{"formula": "water-solvated [Ta(C3H6NO3)(OH)4] complex", "case": "octahedral, singlet, ligand bound by 1 alcohol O and 1 carboxyl O, protonated at amine N; ligand, in any protonation state: L-serinate", "xc": "ωB97M-V/SMD//B3LYP-D4 with no outer waters", "Wiberg bond order from Ta to the ligand's alcohol O": 0.84, "WBI of the Ta–O bond to the ligand's carboxyl group": 0.39, "Ta–OH Wiberg bond index (min)": 0.62, "maximum Ta–OH Wiberg bond index": 0.88}